DFT results

YAgSSe [P21]; DFT-PBEsol; heat of formation -1.31 eV/atom